With r2SCAN+rVV10, we obtain for Cs2Zn3SiAs4 [C222] an electron effective mass of 0.26 m0.

Calculations on PuAgBaO$_{5}$ [C2/c] with r²SCAN yield an electron effective mass of 5.30 m0.

With r2SCAN+rVV10, we obtain for C13H13NO4 [P-1] an electron effective mass of 9.70 m0.

Calculations on MoHf$_{2}$O$_{6}$ [P$\bar{1}$] with r2SCAN+U yield an electron effective mass of 2.60 m0.

Calculations on half-Heusler CoTiSb with r²SCAN yield an electron effective mass of 2.00 m0.

Calculations on TlPaVO5 [C2/c] with r²SCAN yield an electron effective mass of 12.00 m0.

Calculations on Rb$_{4}$ClF$_{3}$ [Cmmm] with r2SCAN+rVV10 yield an electron effective mass of 0.47 m0.

With r2SCAN+rVV10, we obtain for C$_{14}$H$_{16}$Cl$_{2}$PtS$_{2}$ [P$\bar{1}$] an electron effective mass of 3.20 m0.

Calculations on CaCu2F12 [P-4m2] with r2SCAN+rVV10 yield an electron effective mass of 0.96 m0.

With r²SCAN, we obtain for AgCd(SO4)2 [C2/m] an electron effective mass of 4.30 m0.

Calculations on EuKBr$_{3}$ [Cmcm] with r2SCAN+rVV10 yield an electron effective mass of 0.71 m0.

With r2SCAN+rVV10, we obtain for NpOF$_{3}$ [C2/m] an electron effective mass of 18.00 m0.